Computed values

TM gives HfCo8 in I4/mmm (spins ferromagnetic) (remark: doubtful: it includes the strain energy of another functional's geometry) a formation energy from the elements of 0.0 eV atom⁻¹.
DFT (PBEsol) predicts that Li3PO4 in Pnma (+3% biaxial strain in the (010) plane, other dimensions held) has a lowest zone-centre optic mode frequency (negative when imaginary) of 88.52 1/cm.
MACE-MPA-0 (machine-learned potential) predicts that RhLiZnGa in Pm (+2.25% uniaxial deformation along [001]) has a strain energy of 2.588 meV atom⁻¹ and a uniaxial tensile stress (negative in compression) of 2.501 GPa.
DFT (PBEsol) gives Fe5Si in C2/m (in the ferromagnetic phase) an atomic volume of 11 Å³ per atom.
DFT-LDA gives YMnNi4 in F-43m (remark: doubtful: it includes the strain energy of another functional's geometry) a formation energy from the elements of -0.2 eV atom⁻¹.
HSE06 hybrid DFT predicts that Ga8N4P2SbAs in Cm has a computed electronic band gap of 0.0 eV.
DFT (PBEsol) gives HfPb2 in Cmcm (remark: doubtful) an electronic density of states near the Fermi level (within about 0.2 eV) of 0.394 states/eV per atom.
r2SCAN meta-GGA gives rock salt AlP an atomic volume of 16 Å³ per atom.
r2SCAN meta-GGA gives CaCoFeGe2 in I-4m2 an electronic density of states near the Fermi level (within about 0.2 eV) of 0.485 states/eV per atom, a spin polarization P close to the Fermi level of 3.26 % and a maximum site-projected spin moment of 2.724 μB.
HSE06 hybrid DFT predicts that Cd4GeSiO8 in P2/m (+0.8% biaxial strain in the (010) plane) has a length of lattice vector a of 5.509 Å, a lattice parameter b of 2.959 Å, a c-axis lattice parameter of 9.717 Å, a ρ_calc of 7.111 g cm⁻³, a mean nearest-neighbour distance of 1.984 Å and a shortest bond length from Si to its first coordination sphere of 1.751 Å.
r²SCAN+rVV10 predicts that MnRuSe2 in P-4m2 (remark: doubtful) has an atomic volume of 21 Å³ per atom.
HSE06 hybrid DFT predicts that RuSe4 in C2/m (-1.5% (001) biaxial strain) has a computed electronic band gap of 0.0 eV.
PBEsol+DMFT gives MnCoZn2 in I4/mmm a highest long-lived on-site d-electron moment in the paramagnetic (PM) phase of 3.159 μB and a max. instantaneous d moment of 3.353 μB.
HSE06 hybrid DFT predicts that ordered ZrAuAl0.25Ga0.75 in P-43m ([001] axis strained by +3%, remaining dimensions unchanged) has a computed direct gap Eg,dir of 0.849 eV, a median optical transition energy of 3.010 eV, a strain energy of 9.941 meV atom⁻¹ and a uniaxial tensile stress (negative in compression) of 5.093 GPa.
PET-OMat-S (machine-learned potential) gives HfW3C2N2 in C2/m (remark: without LO-TO splitting) a highest-frequency Γ mode without LO–TO splitting of 698 1/cm.
PET-OMat-S (machine-learned potential) predicts that SrCaMoO5 in P1 has an atomic volume of 17 Å³ per atom.
PBEsol+DMFT predicts that MoPt3Co2 in P-6m2 has a highest long-lived on-site d-electron moment in the paramagnetic (PM) phase of 1.406 μB, a max. instantaneous d moment of 1.833 μB and a quasiparticle mass enhancement of 3.307.
DFT (PBEsol) predicts that Li5PS4Cl2 in Amm2 (remark: doubtful: a label or description may not fit the structure that was computed) has a mean radius of the first coordination shell around the lithium site of 2.431 Å.
PBEsol+DMFT predicts that Mn2C in Pnnm (+1.6% uniaxial strain along [010], other dimensions held) has a highest long-lived on-site d-electron moment in the paramagnetic (PM) phase of 1.098 μB, a max. instantaneous d moment of 2.236 μB and a quasiparticle mass enhancement of 2.413.
rev-vdW-DF2 gives ReTe2Cl12 in P-1 (+2.4% uniaxial deformation along [001]) a magnetic moment of 0.2 μ_B/atom.
GW (G0W0 from r²SCAN) predicts that AlBN2 in P3m1 has a computed electronic band gap of 5.8 eV.
PET-OMAD-S (machine-learned potential) gives CaLi2Al in P63/mmc a shear modulus (VRH average) of 14.35 GPa, a Young's modulus E in the Hill approximation of 35.91 GPa, an elastic constant C11 of 55.94 GPa, an elastic constant C12 of 19.13 GPa, an elastic constant C13 of 13.52 GPa and an elastic constant C33 of 27.55 GPa.
MACE-MPA-0 (machine-learned potential) gives Ir7Ag in Fm-3m (remark: without LO-TO splitting) a highest-frequency Γ mode without LO–TO splitting of 203 1/cm.
HSE06 hybrid DFT predicts that BaMoSe3 in Pm-3m has an atomic volume of 25 Å³ per atom.